| formula | symmetry | case | method | remark | result |
|---|---|---|---|---|---|
| InMg2LiSe4 | Pmn2_1 | - | r²SCAN+rVV10 | - | formation energy -1.24 eV per atom |
| Ruddlesden–Popper Zr2Ba3O7 | - | Zr-on-Ba antisite (Zr_Ba), crystallographic site 4e, x/a = 0, y/b = 0, z/c = 0.19 | r²SCAN with HSE06 band edges | further charges may be stable | emission width at 300 K (hole capture at charge +1) 0.67 eV |